{"compound": "Ni7O8 (nickel oxide)", "space_group": "Fm-3m, #225", "method": "r2SCAN+U", "cell volume per atom [Å3/atom]": 9.5}
{"compound": "rubidium cyanate", "space_group": "Ima2, #46", "method": "r2SCANh", "computed smallest direct band-gap energy E_g,dir [eV]": 6.09, "density ρ [g/cm³]": 2.92, "E_compound − E_competing phases [meV per atom]": 38}
{"compound": "W-Sn-Bi compound W15Sn2Bi3", "space_group": "P4/mmm, #123", "method": "r2SCAN+rVV10", "cell volume per atom [Å3/atom]": 19.4}
{"compound": "Cd3TeSe2", "space_group": "P3m1", "method": "r2SCAN+rVV10", "density ρ [g/cm³]": 5.68, "E_compound − E_competing phases [meV per atom]": 16, "cohesive energy [eV per atom]": 2.62}
{"compound": "MoFe7As16", "space_group": "P2/m", "system": "(100) surface", "method": "r²SCAN", "surface energy per unit area [J/m^2]": 1.14}
{"compound": "Sr2PtO4 (strontium platinum oxide)", "space_group": "Pbam, #55", "method": "r²SCAN", "ΔH_f [eV per atom]": -2.06}
{"compound": "In7SnCAs7S32", "space_group": "P1, #1", "method": "r2SCAN+rVV10", "ΔH_f [eV per atom]": -0.26}
{"compound": "Zr-Ni-Pd compound Zr2Ni3Pd3", "space_group": "P3m1, #156", "system": "(0001) slab, sites: 2", "method": "RPA, on RPBE's structures", "E_ads^RPA(CO) [eV]": -0.61}
{"compound": "KSbO3-type Bi3Ir3O11", "system": "neutral Va_{O} center", "method": "r²SCAN", "vacancy-induced change in total magnetic moment [μ_B]": 0.52}
{"compound": "K2NiF4-type C2S", "method": "HSE06", "computed smallest direct band-gap energy E_g,dir [eV]": 6.95}
{"compound": "CuAlHf2N4 (copper aluminum hafnium nitride)", "space_group": "P3m1, #156", "system": "(10-12) slab", "method": "r²SCAN", "remark": "may be polar", "surface energy per unit area [J/m^2]": 2.04}
{"compound": "antiperovskite Ni3InN", "system": "(100) slab", "method": "r²SCAN", "DFT-r2SCAN adsorption energy of atomic hydrogen [eV]": -0.21}
{"compound": "Al3AsSe3", "space_group": "Cmc21", "method": "r2SCAN+rVV10", "density ρ [g/cm³]": 3.86, "E_compound − E_competing phases [meV per atom]": 16, "cohesive energy [eV per atom]": 4.07}
{"compound": "Hf-Ti-Bi compound Hf7Ti2Bi6", "space_group": "P-3c1, #165", "method": "r²SCAN", "density ρ [g/cm³]": 11.00, "E_compound − E_competing phases [meV per atom]": 220, "cohesive energy [eV per atom]": 4.52, "density of states at the Fermi level [per eV per atom]": 0.49}
{"compound": "RbGaH3 (rubidium gallium hydride)", "space_group": "P21/c, #14", "method": "r²SCAN", "magnetic moment per atom [μB per atom]": 0.00}
{"compound": "K16Cd8OTe15", "space_group": "Pmn21, #31", "method": "r2SCAN+rVV10", "cell volume per atom [Å3/atom]": 36.4}